Computed values

Crystal, Symmetry, Functional, ΔE_f [eV atom⁻¹]
Ag₆Si₂O₇, "P2/c, no. 13", r2SCAN, -1.29
V₃Co₄Ga, "P4/mmm, no. 123", r2SCAN, -0.21
Cu₄PtO₅, "P2/m, no. 10", r²SCAN+U, -0.76
BaCu₂Zn, "Pmmn, no. 59", r2SCAN, -0.11
Pt₂InGa, "P2₁/m, no. 11", r2SCAN, -0.68
Ba₁₂CaAg₆, "Im3̄, no. 204", r2SCAN, -0.16
Al6Am4PoO12, I-43m, r2SCAN, -3.04
Sc₃ZrSn₂, "P4̄m2, no. 115", r2SCAN, -0.63
Y₂CoC₄, "Ibam, no. 72", r2SCAN, -0.37
FePd₄Pt₄, "I4/mmm, no. 139", r2SCAN, -0.15
Cs2RbScCl6, Fm-3m, r²SCAN+rVV10, -2.46
TiMnCoGa, "F4̄3m, no. 216", r2SCAN, -0.31
Ti₇P₂S₂, "Imm2, no. 44", r2SCAN, -1.20
K₂FeIrO₆, "Fm3̄m, no. 225", r²SCAN+U, -1.35
Ag₄Te₂Se, "C2/m, no. 12", r2SCAN, -0.06
C12H16CuN4O4, P21/c, r²SCAN+rVV10, -0.29
Tl2CdBr8, C2/m, r²SCAN+rVV10, -0.66
U2Co3Al, P63/mmc, r2SCAN, -0.21
CsMgInAs2, C2/m, r²SCAN+rVV10, -0.66
La2Pt4Sn3Bi, P-4m2, r2SCAN, -0.89
TiVMoAl, "F4̄3m, no. 216", r2SCAN, -0.29
GaTaOBr₄, "C2, no. 5", r²SCAN+rVV10, -1.33
PtAu₂Zn, "P4/mmm, no. 123", r2SCAN, -0.26
CuPdOSe, P4/nmm, r2SCAN, -0.10